HfO2 [Pca21], F on O's site next to a vacancy of Hf; HSE06 (remark: F_O–v_Hf can rearrange into a lower defect); metastable (−1/−2) thermodynamic transition level above the valence band edge 1.90 eV; metastable (−1/−2) thermodynamic transition level below the conduction band edge 4.19 eV; metastable (−2/−3) thermodynamic transition level above the valence band edge 1.56 eV; metastable (−2/−3) thermodynamic transition level below the conduction band edge 4.52 eV